* reaction Ir(acac)(CO)2* + H* → Ir(CO)2* + Hacac* on Ir(211), Hacac: acetylacetone (enol), acac: acetylacetonate: rev-vdW-DF2 dTS(Ir-O), breaking bond 3.53 Å, O-H bond length in the transition state (forming bond) 1.31 Å, modulus of the imaginary harmonic frequency of the transition structure on a rigid slab 1058 1/cm, net atomic Bader charges summed over the adsorbate in the transition state -0.25 e, ZPE correction to the forward barrier -0.08 eV